First-principles data

- MgZn4O5 (I-4), neutral Mg-on-Zn antisite, 40-atom cell: DFT-PBEsol mean radial displacement of the defect's first coordination shell (positive outward) -0.004 angstrom, largest displacement of a host atom 0.015 angstrom
- RuNiAl3 (I4mm), neutral Al-on-Ni antisite, 25-atom cell: DFT-PBEsol mean radial displacement of the defect's first coordination shell (positive outward) 0.033 angstrom, largest displacement of a host atom 0.138 angstrom
- Ga6PAs2Sb3 (Pm), neutral Ga vacancy (site 5 of 6), 24-atom cell: DFT-PBEsol mean radial displacement of the defect's first coordination shell (positive outward) -0.352 angstrom, largest displacement of a host atom 0.401 angstrom
- monoclinic ordered MgSn0.5Si0.5As2 (C2), neutral Si_Sn, biaxial ε∥ = -3% on (110), 32 atoms/cell: DFT-PBEsol mean radial displacement of the defect's first coordination shell (positive outward) -0.225 angstrom, largest displacement of a host atom 0.245 angstrom
- orthorhombic AlPb2TaO6 (aluminum lead tantalum oxide) (Pmm2), neutral Vac_O (site 4 of 5), 40 atoms/cell: DFT-PBEsol mean radial displacement of the defect's first coordination shell (positive outward) 0.062 angstrom, largest displacement of a host atom 0.235 angstrom
- 4H-BaMnO3 (P63/mmc), neutral Mn vacancy, 40-atom cell: DFT-PBEsol (remark: not the ground state) mean radial displacement of the defect's first coordination shell (positive outward) 0.186 angstrom, largest displacement of a host atom 0.294 angstrom
- monoclinic As2 In5 N1 P2 (Cm), neutral In_As (site 2 of 2), 30 atoms/cell: DFT (r2SCAN) mean radial displacement of the defect's first coordination shell (positive outward) 0.115 angstrom, largest displacement of a host atom 0.288 angstrom
- trigonal ordered Ge0.5SiSn0.5C (P3m1), neutral C_Ge, 24 atoms/cell: DFT-PBEsol mean radial displacement of the defect's first coordination shell (positive outward) -0.250 angstrom, largest displacement of a host atom 0.276 angstrom